First-principles data

[r2SCAN+DMFT at 600 K with a fixed double counting, paramagnetic] Ni4Co4RhS8 [F-43m, #216], double counting: fixed, bands: r2scan, kelvin: 600: DMFT gap in the paramagnetic phase = 0.0 eV, DMFT mass enhancement = 1.30, max. long-lived local moment mz (DMFT, PM phase) = 0.20 μB, maximum instantaneous local moment along a single axis (DMFT) = 1.45 μB
[PBEsol+DMFT at 600 K with U = 9 eV and a fixed double counting, paramagnetic] Pd9Te [Cmmm, #65], u: 9.0, double counting: fixed, bands: pbesol, kelvin: 600: DMFT gap in the paramagnetic phase = 0.0 eV, DMFT mass enhancement = 1.38, γ_DMFT per f.u. = 33.4 mJ/(mol K²), max. long-lived local moment mz (DMFT, PM phase) = 0.15 μB, maximum instantaneous local moment along a single axis (DMFT) = 0.72 μB